Experimentally, unstrained SnO2 (P42/mnm) has an electron mass of 0.3 m_e (density-of-states). At the PBE level, tetragonal rutile SnO₂ (under biaxial strain of +2% in the (001) plane) shows an electron effective mass m* of 0.16 m_0.